Computed values

formula, space group, method, calculated band gap [eV]
C17H10F5FeNO, P21, DFT-HSE06, 3.24